DFT results

r2SCAN, with a whole hole gives copper(I) vanadate (Cu3VO4) (I-42m, no. 121) (element: O, hole: whole) a first-inflection energy of the oxygen K absorption edge with a full 1s core hole of 531.0 eV, a position of the first O K-edge XANES peak (full core hole) of 531.5 eV, a cross-section σ at the first oxygen K-edge NEXAFS peak with a full 1s hole of 0.840 Mb and a position of the most intense feature in the oxygen K-edge spectrum calculated with a full 1s hole of 532.7 eV.